formula & case & theory & remark & result \\
\hline
amorphous O₆₆.₆₇Hf₃₃.₃₃ & interstitial ruthenium atom (Ruᵢ), site-to-site average & HSE06 & this method failed its lab check; a learned potential made the glass & transition level above valence band (+1/0) 3.53 eV; transition level below conduction band (+1/0) 2.09 eV; transition level above valence band (+2/0) 3.37 eV; transition level below conduction band (+2/0) 2.24 eV \\
amorphous O₆₀Al₄₀ & cadmium on the aluminum site (CdAl), site-to-site average & r²SCAN & the same calculation in HSE06 failed its lab check; a learned potential made the glass & transition level above valence band (0/-1) 0.49 eV \\